Simulation summary

Task: estimate the r²SCAN result for HfTi4N5 (R-3m).
Answer: density of states within about 0.4 eV of the Fermi level 0.394 states/eV per atom

Q: What does SCAN give for Y2AsBr3 (P4/mmm)?
A: The density of states within about 0.4 eV of the Fermi level is 0.205 states/eV per atom.

Task: estimate the GGA-PBEsol result for the As_P defect (next to 3 Ru and 6 Zr) in h-ZrRuP (P-62m, hexagonal) (11.1% As substitution).
Answer: density of states within about 0.4 eV of the Fermi level 0.528 states/eV per atom

Task: estimate the GGA-PBEsol result for the In_Cd defect in CdSiCTe (R3m, rhombohedral) (1-in-7 replacement).
Answer: density of states within about 0.4 eV of the Fermi level 0.198 states/eV per atom